DFT results

[hybrid DFT (HSE06)] zinc-blende GaAs [F-43m], Ir on Ga's site, charge 0, spin 1, about Cs symmetry (remark: the ground state is unsure): net spin on all the As atoms = 0.71 electrons, net spin on all the Ga atoms = 0.35 electrons, net spin on all the Ir atoms = 0.94 electrons